Simulation summary

Q: What does r²SCAN+D4 give for antimony substituting for tellurium (Sb(Te)) (next to 3 Hg and 1 Zn) in Hg2Zn2S3Te [Pm] (1 out of 4)?
A: The ΔE_sub is 0.87 eV.

Task: estimate the HSE result for Pb substituting for Ag (13-fold site) in Ag2Sn [P-62m] (1 in 18).
Answer: average DOS within approximately ±0.4 eV of the Fermi level 0.273 states/eV per atom